{"compound": "the gas-phase dissociative electron attachment e⁻ + SiCl2(OH2) → SiCl(OH2)⁻ (as loosely held pieces) + Cl", "method": "r2SCAN-D4//ωB97X-D3(BJ)", "remark": "not checked against measurements", "thermochemical threshold E_th(0 K) [eV]": 3.13}